Calculations on Ag₂Al₂SO₃ (space group C2) with GGA-PBEsol (remark: doubtful: the cell and its end members may not have kept one structure) yield a mixing energy relative to AgAlS₂ and AgAlO₂ in the I4̄2d structure of -8.266 meV atom⁻¹.